Computed values

* AgZn2InS4 (space group Pmn21), wavelength: 405, thickness: 500, diameter: 20, bias: 1.2, gap: HSE06, bands: semilocal: a photodiode's simulation (drift-diffusion, with HSE06's gap and AMSET on r2SCAN's bands) quantum efficiency at a wavelength of 405 nm 96 %, saturation photocurrent density 6331.1 A/cm²
* CdZn3Se2S2 (space group P-4m2), wavelength: 405, thickness: 500, diameter: 20, bias: 1.2, gap: HSE06, bands: semilocal: a photodiode's simulation (drift-diffusion, with HSE06's gap and AMSET on r2SCAN's bands) quantum efficiency at a wavelength of 405 nm 97 %, saturation photocurrent density 7172.7 A/cm²